Calculated properties

formula	symmetry	case	theory	computed largest energy gap near the Fermi level [eV]	computed gap between the highest occupied and lowest unoccupied levels [eV]	experiment
thallium arsenic selenide	R3m, rhombohedral	Ge-for-Tl substitution, 1 of 12 replaced	DFT (LDA)	0.525	0.000	undoped Tl3AsSe3 (R3m): band gap = 1.3 eV